Calculated properties

## hexagonal ordered Si0.5Ge0.5 (space group P-6m2), -0.75% (10-10) biaxial strain
GFN1-xTB (tight binding) results
lowest optical phonon frequency at Γ (imaginary shown as negative): 47.88 1/cm